Simulation summary

At the transition-state theory on rev-vdW-DF2//r²SCAN+rVV10 level, bis(cyclopentadienyl)ruthenium adsorbed on a full inhibitor layer of butanal (bound by butanal → C4H7O* + ½ H2; 5.6 per nm²), less one molecule per cell, on TiN (100), bare (surface cell area 1.78 nm²) (remark: not checked against measurements; with estimated vibrations) shows an Arrhenius activation energy for molecular desorption (250 °C) of 0.37 eV, a log10 of the rate coefficient for molecular desorption in s⁻¹ at 150 °C of 11.9 and a log10 of the rate coefficient for molecular desorption in s⁻¹ at 250 °C of 12.8. According to transition-state theory on optB88-vdW//r²SCAN+rVV10, HfI4 adsorbed on a full inhibitor layer of butanethiol (bound by BuSH → C4H9* + S* + ½ H2; 2.7 per nm²) on clean (110) facet of W (surface cell area 1.48 nm²) (remark: not checked against measurements; with estimated vibrations) has an Arrhenius activation energy for molecular desorption (250 °C) of 0.86 eV, a log10 of the rate coefficient for molecular desorption in s⁻¹ at 150 °C of 7.6, a log10 of the rate coefficient for molecular desorption in s⁻¹ at 250 °C of 9.6 and a log10 of the rate coefficient for molecular desorption in s⁻¹ at 350 °C of 11.0. At the transition-state theory on r²SCAN+rVV10 level, iodoethane adsorbed on clean (0001) facet of Ru (surface cell area 1.01 nm²) shows an Arrhenius activation energy for molecular desorption (250 °C) of 1.54 eV, a log10(A_des / s⁻¹) for molecular desorption at 250 °C of 16.3, a log10 of the rate coefficient for molecular desorption in s⁻¹ at 150 °C of -2.1, a log10 of the rate coefficient for molecular desorption in s⁻¹ at 250 °C of 1.5, a log10 of the rate coefficient for molecular desorption in s⁻¹ at 350 °C of 3.8 and a log10 of the rate coefficient for molecular desorption in s⁻¹ at 450 °C of 5.5. At the transition-state theory on rev-vdW-DF2//r²SCAN+rVV10 level, bis(diethylamino)silane adsorbed on methylated amorphous SiO2 (a model of SiOCH), with 2.8 Si-CH3 and 1.4 OH per nm² (1.45 nm² cell) (remark: not checked against measurements; one patch of a glass that a learned potential made; the slab may have a lower form) shows an Arrhenius activation energy for molecular desorption (250 °C) of 0.86 eV, a log10 of the rate coefficient for molecular desorption in s⁻¹ at 150 °C of 9.3, a log10 of the rate coefficient for molecular desorption in s⁻¹ at 250 °C of 11.3 and a log10 of the rate coefficient for molecular desorption in s⁻¹ at 350 °C of 12.6. At the transition-state theory on HSE06-D3(BJ)//r²SCAN+rVV10 level, tetrakis(dimethylamido)hafnium adsorbed on a full inhibitor layer of ethanol (bound by EtOH + OH* → C2H5O* + H2O; 4.5 per nm²), less one molecule per cell, on hydroxylated monoclinic ZrO2(-111), with 4.5 bridging OH per nm² (1.33 nm² cell) (remark: not checked against measurements; with estimated vibrations) shows an Arrhenius activation energy for molecular desorption (250 °C) of 1.29 eV, a log10 of the rate coefficient for molecular desorption in s⁻¹ at 150 °C of 7.3, a log10 of the rate coefficient for molecular desorption in s⁻¹ at 250 °C of 10.2 and a log10 of the rate coefficient for molecular desorption in s⁻¹ at 350 °C of 12.2. At the transition-state theory on ωB97M-V//r²SCAN+rVV10 level, dicarbonyl(cyclopentadienyl)(ethyl)ruthenium adsorbed on a-TiO2 (4.1 OH/nm²) (surface cell area 1.46 nm²) (remark: not checked against measurements; one patch of a glass that a learned potential made) shows an Arrhenius activation energy for molecular desorption (250 °C) of 0.92 eV, a log10 of the rate coefficient for molecular desorption in s⁻¹ at 150 °C of 7.0, a log10 of the rate coefficient for molecular desorption in s⁻¹ at 250 °C of 9.1, a log10 of the rate coefficient for molecular desorption in s⁻¹ at 350 °C of 10.5 and a log10 of the rate coefficient for molecular desorption in s⁻¹ at 450 °C of 11.5. At the transition-state theory on ωB97M-V//r²SCAN+rVV10 level, tris(dimethylamino)(methyl)silane adsorbed on a-HfO2 (6.7 OH/nm²) (surface cell area 1.19 nm²) (remark: not checked against measurements; one patch of a glass that a learned potential made) shows an Arrhenius activation energy for molecular desorption (250 °C) of 1.13 eV, a log10 of the rate coefficient for molecular desorption in s⁻¹ at 150 °C of 6.3, a log10 of the rate coefficient for molecular desorption in s⁻¹ at 250 °C of 8.9, a log10 of the rate coefficient for molecular desorption in s⁻¹ at 350 °C of 10.6 and a log10 of the rate coefficient for molecular desorption in s⁻¹ at 450 °C of 11.8. According to transition-state theory on r²SCAN+rVV10, HfCl4 adsorbed on bare amorphous Al2O3 (1.11 nm² cell) (remark: one patch of a glass that a learned potential made) has an Arrhenius activation energy for molecular desorption (250 °C) of 2.97 eV, a log10(A_des / s⁻¹) for molecular desorption at 250 °C of 17.7, a log10 of the rate coefficient for molecular desorption in s⁻¹ at 150 °C of -17.7, a log10 of the rate coefficient for molecular desorption in s⁻¹ at 250 °C of -10.9, a log10 of the rate coefficient for molecular desorption in s⁻¹ at 350 °C of -6.4 and a log10 of the rate coefficient for molecular desorption in s⁻¹ at 450 °C of -3.1. According to transition-state theory on r²SCAN+rVV10, (1-ethyl-1,4-cyclohexadiene)(ethylbenzene)ruthenium adsorbed on clean (111) facet of Pt (surface cell area 1.07 nm²) (remark: crowded by its periodic images; its electronic state is in doubt; the adsorbed molecule has a nearly broken bond) has an Arrhenius activation energy for molecular desorption (250 °C) of 3.63 eV, a log10(A_des / s⁻¹) for molecular desorption at 250 °C of 20.4, a log10 of the rate coefficient for molecular desorption in s⁻¹ at 150 °C of -22.9, a log10 of the rate coefficient for molecular desorption in s⁻¹ at 250 °C of -14.6, a log10 of the rate coefficient for molecular desorption in s⁻¹ at 350 °C of -9.0 and a log10 of the rate coefficient for molecular desorption in s⁻¹ at 450 °C of -5.0. At the transition-state theory on HSE06-D3(BJ)//r²SCAN+rVV10 level, MoCl5 adsorbed on amorphous Si3N4 with 4.3 F and 4.3 NH per nm² (1.16 nm² cell) (remark: not checked against measurements; one patch of a glass that a learned potential made; the slab has a lower form) shows an Arrhenius activation energy for molecular desorption (250 °C) of 1.05 eV, a log10 of the rate coefficient for molecular desorption in s⁻¹ at 150 °C of 5.1, a log10 of the rate coefficient for molecular desorption in s⁻¹ at 250 °C of 7.5, a log10 of the rate coefficient for molecular desorption in s⁻¹ at 350 °C of 9.1 and a log10 of the rate coefficient for molecular desorption in s⁻¹ at 450 °C of 10.3. At the transition-state theory on optB88-vdW//r²SCAN+rVV10 level, (diisopropylamino)silane adsorbed on a full inhibitor layer of (dimethylamino)trimethylsilane (bound by SiMe3(NMe2) → SiC5H14N* + ½ H2; 2.0 per nm²), less one molecule per cell, on clean (110) facet of Mo (surface cell area 1.54 nm²) (remark: not checked against measurements; with estimated vibrations) shows an Arrhenius activation energy for molecular desorption (250 °C) of 3.11 eV, a log10 of the rate coefficient for molecular desorption in s⁻¹ at 150 °C of -18.4, a log10 of the rate coefficient for molecular desorption in s⁻¹ at 250 °C of -11.3 and a log10 of the rate coefficient for molecular desorption in s⁻¹ at 350 °C of -6.5. At the transition-state theory on optB88-vdW//r²SCAN+rVV10 level, B2H6 adsorbed on adsorbate-free Si(100) with p(2×2) dimer buckling (surface cell area 1.18 nm²) (remark: not checked against measurements) shows an Arrhenius activation energy for molecular desorption (250 °C) of 0.36 eV, a log10 of the rate coefficient for molecular desorption in s⁻¹ at 150 °C of 11.1, a log10 of the rate coefficient for molecular desorption in s⁻¹ at 250 °C of 11.9, a log10 of the rate coefficient for molecular desorption in s⁻¹ at 350 °C of 12.5 and a log10 of the rate coefficient for molecular desorption in s⁻¹ at 450 °C of 12.9. At the transition-state theory on rev-vdW-DF2//r²SCAN+rVV10 level, bis(cyclopentadienyl)dimethylhafnium adsorbed on bare Cu(111) (0.88 nm² cell) (remark: this method missed its lab check on desorption) shows an Arrhenius activation energy for molecular desorption (250 °C) of 0.62 eV, a log10 of the rate coefficient for molecular desorption in s⁻¹ at 150 °C of 9.9, a log10 of the rate coefficient for molecular desorption in s⁻¹ at 250 °C of 11.3, a log10 of the rate coefficient for molecular desorption in s⁻¹ at 350 °C of 12.3 and a log10 of the rate coefficient for molecular desorption in s⁻¹ at 450 °C of 12.9. At the transition-state theory on r²SCAN+rVV10 level, tetrakis(ethylmethylamido)hafnium adsorbed on Cu2O(100) slab with 5.6 bridge-bonded OH per nm² (native Cu oxide model) (surface cell area 1.43 nm²) (remark: not checked against measurements) shows an Arrhenius activation energy for molecular desorption (250 °C) of 1.43 eV, a log10(A_des / s⁻¹) for molecular desorption at 250 °C of 21.7, a log10 of the rate coefficient for molecular desorption in s⁻¹ at 150 °C of 4.7, a log10 of the rate coefficient for molecular desorption in s⁻¹ at 250 °C of 7.9, a log10 of the rate coefficient for molecular desorption in s⁻¹ at 350 °C of 10.1 and a log10 of the rate coefficient for molecular desorption in s⁻¹ at 450 °C of 11.7. According to transition-state theory on rev-vdW-DF2//r²SCAN+rVV10, RuO4 adsorbed on model ruthenium native oxide, disordered RuO2 on Ru(0001), OH density 3.8 per nm² (surface cell area 1.57 nm²) (remark: not checked against measurements; a structure isn't fully relaxed; includes a rearrangement of the surface; its electronic state is in doubt; one patch of a glass that a learned potential made) has an Arrhenius activation energy for molecular desorption (250 °C) of 1.61 eV, a log10 of the rate coefficient for molecular desorption in s⁻¹ at 150 °C of -1.2, a log10 of the rate coefficient for molecular desorption in s⁻¹ at 250 °C of 2.5, a log10 of the rate coefficient for molecular desorption in s⁻¹ at 350 °C of 5.0 and a log10 of the rate coefficient for molecular desorption in s⁻¹ at 450 °C of 6.7. According to transition-state theory on rev-vdW-DF2//r²SCAN+rVV10, MoCl5 adsorbed on a full inhibitor layer of ethanol (bound by EtOH + OH* → C2H5O* + H2O; 4.7 per nm²), less one molecule per cell, on amorphous Ta2O5 with 4.7 OH per nm² (1.27 nm² cell) (remark: not checked against measurements; it binds more strongly between the inhibitors; one patch of a glass that a learned potential made; rates may be too high at low temperature; the slab has a lower form; with estimated vibrations) has an Arrhenius activation energy for molecular desorption (400 °C) of 0.80 eV, a log10 of the rate coefficient for molecular desorption in s⁻¹ at 250 °C of 9.2, a log10 of the rate coefficient for molecular desorption in s⁻¹ at 400 °C of 11.0 and a log10 of the rate coefficient for molecular desorption in s⁻¹ at 550 °C of 12.0.